DFT results

1. luzonite AlGa3As4 (P-43m): RPBE shear modulus (Hill average) 39.26 GPa, Young's modulus (Hill average) 96.00 GPa, elastic constant C11 95.13 GPa, elastic constant C12 38.94 GPa, elastic constant C44 49.13 GPa
2. CsRbFCl (P4/mmm, #123): HSE06@PBE calculated smallest direct gap 6.339 eV
3. TaCoCr (P3m1, #156): MACE-MPA-0 (machine-learned potential) elastic constant C44 61.27 GPa, Poisson's ratio (Hill average) 0.360, longitudinal speed of sound in a polycrystal 4.756 km/s, transverse speed of sound in a polycrystal 2.226 km/s, elastic Debye temperature 312.3 K
4. face-centered cubic aluminum: MACE-MPA-0 (machine-learned potential) bulk modulus 82 GPa; vs measured: bulk modulus = 77 GPa (approximate value)
5. Cs2PdI6 (Fm-3m), on the lattice of Rb2PdI6: B3LYP calculated band gap 0.82 eV
6. Co3Ge2 (P-6m2): DFT (r2SCAN) (remark: doubtful) volume 12.8 Å³/atom
7. SbBN2 (Pmmn, #59): rev-vdW-DF2 volume 11.7 Å³/atom
8. beta-indium monoselenide (P63/mmc, #194): PBE+D3(BJ) volume 29.2 Å³/atom
9. Mo2GaC MAX phase (P63/mmc): PET-OMat-S (machine-learned potential) volume 13.5 Å³/atom
10. MnNiS2 (R3m, #160): rev-vdW-DF2 (remark: not the ground state) calculated band gap 0.00 eV
11. InAl2P3 (I-4m2, #119), same cell size and shape as InAl2As3: GW (G0W0 from PBE) calculated band gap 2.28 eV
12. Ta2AsP (Imm2), +0.5% biaxial strain in the (001) plane: DFT (PBE) volume 16.8 Å³/atom
13. Pt2AuAg (Pmm2): DFT (PBE) density of states within about 0.2 eV of the Fermi level 0.462 states/eV per atom, mean Fermi velocity 7.016 10⁵ m/s
14. B2 rhodium aluminide (Pm-3m, #221): DFT (PBE) volume 13.6 Å³/atom
15. TaNbC2 (Cm): DFT (PBEsol) energy of formation -0.66 eV/atom
16. CaNTe3 (R-3, #148): DFT-LDA (remark: doubtful: it includes the strain energy of another functional's geometry) energy of formation -0.22 eV/atom
17. ordered In0.5Ga0.5Te (I222, #23), +2% (100) biaxial strain: HSEsol calculated smallest direct gap 0.481 eV
18. ordered Sn0.5Si0.5O2 (Cmmm, #65), at 5 gigapascals: DFT (PBEsol) hole mass (harmonic mean over directions) 1.310 m_e
19. CaMoS2Cl (I-4m2, #119), +3% [100] uniaxial strain, lateral dimensions fixed: DFT-LDA calculated band gap 0.00 eV
20. ordered In0.5Ga0.5AlO3 (R3, #146), -1.2% (0001) biaxial strain: DFT (PBE) mean electron mass 0.30 m_e
21. MgNb2O6 (magnesium niobate) (P42/mnm, #136): DFT (PBE) hole mass (harmonic mean over directions) 2.095 m_e
22. Pb2NbTiO6 (P4/mmm, #123), +2% strain applied along the [110] axis: MACE-MPA-0 (machine-learned potential) energy relative to the unstrained cell 2.757 meV/atom, uniaxial stress, positive in tension 3.354 GPa
23. ordered Cd0.4Zn0.6S0.8Se0.2 (R3m, #160), at 1 gigapascals: DFT (PBEsol) mean electron mass 0.13 m_e
24. monoclinic zirconia (P21/c, #14), +0.75% strain applied along the [010] axis: DFT (r2SCAN) (remark: doubtful) hole mass (harmonic mean over directions) 2.966 m_e